DFT results

Task: estimate the r2SCAN+rVV10 result for Ni_2 on the (101) surface of α-cristobalite SiO2 bearing 4.9 F atoms per nm² (lowest-energy geometry found, no chemical reaction with the support) (remark: this method missed its lab check; rests on an intact structure that is metastable against reacting with the surface; the flat form isn't level).
Answer: energy per atom relative to the bulk metal 3.28 eV and binding energy per atom against free atoms (positive if bound) 1.57 eV

Task: estimate the ωB97M-V/SMD//B3LYP-D4 result for the aqueous oxidation of the Si-Si bond of SiH-Si under the dimer of a nine-atom cage cut from Si(100) and capped with H (a cluster model of silicon) by HO2⁻ (stepwise oxidation mechanism, 3 additional explicit waters, etchant concentration 1 mol/L) (remark: this method missed its lab check).
Answer: electronic energy of the reactant complex relative to the separated reactants -26.3 kJ/mol, electronic energy of the intermediate relative to the separated reactants (with the bond whole) -53.8 kJ/mol, electronic energy of the second transition state relative to the separated reactants (Si-O forms, Si-Si breaks and O-O breaks) -9.9 kJ/mol and electronic energy of the product complex relative to the separated reactants -538.8 kJ/mol

Task: estimate the transition-state theory with Eckart tunneling on ωB97M-V//ωB97X-D3(BJ) result for the gas-phase oxidative addition Rh(acac)(cod) + HCl → RhH(acac)(cod)Cl (acac: acetylacetonate, cod: 1,5-cyclooctadiene) (remark: this method missed its lab check on rates; may be far slower at low pressure).
Answer: log10 of the rate constant in cm³ molecule⁻¹ s⁻¹ (100 °C, high-pressure limit) -22.1, log10 of the rate constant in cm³ molecule⁻¹ s⁻¹ (200 °C, high-pressure limit) -20.2, log10 of the rate constant in cm³ molecule⁻¹ s⁻¹ (300 °C, high-pressure limit) -19.0 and log10 of the rate constant in cm³ molecule⁻¹ s⁻¹ (400 °C, high-pressure limit) -18.1

Q: What does rev-vdW-DF2//r2SCAN+rVV10 give for the reaction O-H* + MoO2Cl2 → O-MoO2Cl* + HCl at a full inhibitor layer of butanethiol (bound by BuSH + OH* → C4H9S* + H2O; 3.1 per nm²), less one molecule per cell, on amorphous Ta2O5 surface bearing 4.7 OH groups per nm² (1.27 nm² supercell) (remark: not checked against measurements; one patch of a glass that a learned potential made; the separated products may be too high; the slab has a lower form)?
A: The reaction energy (from the separated reactants to the separated products) is -0.24 eV.

Task: estimate the B2GP-PLYP-D3(BJ)//ωB97X-D3(BJ) result for the reaction Sn(SiH3)3(g) + e⁻ → Sn(SiH3)2⁺(g, rearranged) + SiH3(g) + 2e⁻ (remark: not checked against measurements).
Answer: thermochemical threshold energy at 0 K 9.35 eV

Q: What does DD-r2SCAN give for interstitial Cl in diamond cubic Si (space group Fd-3m) (in its lowest form at each charge)?
A: The lowest principal value of the elastic dipole (positive if it expands the crystal) (charge +1, Fermi level at the valence band top) is 5.1 eV, the middle principal value of the elastic dipole (positive if it expands the crystal) (charge +1, Fermi level at the valence band top) is 6.4 eV and the highest principal value of the elastic dipole (positive if it expands the crystal) (charge +1, Fermi level at the valence band top) is 27.2 eV.

Q: What does rev-vdW-DF2 give for an ordered monolayer of the sulfonic acid C18H38O3S (R-SO3H → RSO3* + H*, R = octadecyl, H* on a surface anion) on bare (001) surface of the monoclinic polymorph of HfO2 (2.53 molecules/nm², 2 per cell) (remark: this kind of calculation missed its lab check; such changes were mostly too negative; includes a rearrangement of the surface)?
A: The change in work function on coating (the step in the vacuum level, with no band bending) is -1.30 eV.

Task: estimate the unimolecular rate theory on PBE0-D3(BJ) result for gaseous Ru(CH2CHCHCH2)(PhEt) (10 Pa in 100 Pa of N2, PhEt: ethylbenzene) (remark: the same calculation in ωB97M-V missed its lab check on main-group rates).
Answer: log10 of an upper bound on the total one-step unimolecular decomposition rate in s⁻¹ (100 °C) -22.2, log10 of an upper bound on the total one-step unimolecular decomposition rate in s⁻¹ (200 °C) -13.3, log10 of an upper bound on the total one-step unimolecular decomposition rate in s⁻¹ (300 °C) -7.5, log10 of an upper bound on the total one-step unimolecular decomposition rate in s⁻¹ (400 °C) -3.5 and temperature at which an upper bound on the total one-step unimolecular decomposition rate reaches 0.01 s⁻¹ 445 °C

Q: What does rev-vdW-DF2 give for Cl_Ta in Al3Ta(110) (Al-terminated, site depth 4.0 Å) (off-site relaxation of Cl)?
A: The height of Cl above the clean surface's top atoms is -3.78 Å, the displacement of Cl from the lattice site is 0.95 Å, the distance from Cl to the nearest Al is 2.40 Å, the Bader charge of Cl is -1.21 e and the largest displacement of a host atom is 0.27 Å.

Task: estimate the rev-vdW-DF2 result for CH2CHCH2-precovered (6.3 nm⁻²), Si-terminated CoSi2(111) with adsorbed SiH2Cl2 (surface cell area 1.12 nm²) (remark: the surface itself rearranges; the search may have missed a lower arrangement of the layer).
Answer: longest Cl-Si bond length within the adsorbate 2.07 Å and Si-H bond length within the adsorbate 1.48 Å

Task: estimate the transition-state theory on optB88-vdW//r2SCAN+rVV10 result for the reaction Hf(OtBu)4 → Hf(OtBu)3* + OtBu* (Hf(OtBu)4 = tetrakis(tert-butoxo)hafnium) at a full inhibitor layer of aniline (bound by aniline → C6H6N* + ½ H2; 5.4 per nm²), less one molecule per cell, on clean copper (111) surface (supercell area 1.48 nm², p_gas = 10 Pa) (remark: not checked against measurements; a surface atom is drawn up, over an unknown barrier; from a constrained structure, not a true saddle; the final products' energy is unknown; the inhibitors move aside, over an unknown barrier; with estimated vibrations).
Answer: log10 of the net rate per site in s⁻¹, ignoring competing reactions (150 °C) -39.2, log10 of the net rate per site in s⁻¹, ignoring competing reactions (250 °C) -32.6 and log10 of the net rate per site in s⁻¹, ignoring competing reactions (350 °C) -28.0

Q: What does LAK on r2SCAN geometries give for an O atom (bonded to 2 In, 1 Ga and 1 Zn at 1.85 to 2.24 Å) in reduced-density amorphous InGaZnO4 (ρ = 5.53 g cm⁻³) (defect-free quenched configuration #7) (remark: such values missed their lab check; a learned potential made the glass)?
A: The quadrupole coupling C_Q of ¹⁷O is 3.26 MHz.

Task: estimate the LAK + defect scattering theory result for a N_i center in SiZr (space group Cmcm) (remark: not checked against measurements; another form has nearly the same energy).
Answer: residual resistivity in the dilute limit (averaged over directions) 46.9 μΩ cm per at.%

Q: What does DFT (r2SCAN) give for a Ru_Al center in rhombohedral AlLaO3 (space group R-3c) (remark: the spin is unsure)?
A: The local moment on the Ru atom (charge +2, in its PAW sphere) is 1.98 μB, the local moment on the Ru atom (charge +1, in its PAW sphere) is 1.44 μB and the local moment on the Ru atom (charge 0, in its PAW sphere) is 0.79 μB.

Q: What does scalar-relativistic r2SCAN give for a single gas-phase pair of neutral Rb and Ta atoms (Φ = V/V_C, with V_C the bare-nucleus Coulomb repulsion, lowest electronic state found) (remark: not checked against measurements; lacks spin-orbit coupling, which matters here)?
A: The screening function (1.1 Å apart) is 0.00411, the screening function (1.2 Å apart) is 0.00296, the screening function (1.3 Å apart) is 0.00215, the screening function (1.4 Å apart) is 0.00155, the screening function (1.5 Å apart) is 0.00111 and the screening function (1.6 Å apart) is 0.000796.

Q: What does ωB97X-D3(BJ) give for gaseous RuMeCl2⁻ (triplet, anion of: dichloro(methyl)ruthenium)?
A: The Ru-C distance is 2.016 Å, the shortest Ru-Cl distance (center to ligand) is 2.323 Å, the longest Ru-Cl distance (center to ligand) is 2.335 Å, the smallest C-Ru-Cl angle is 94 degrees, the largest C-Ru-Cl angle is 100 degrees and the Cl-Ru-Cl angle is 166 degrees.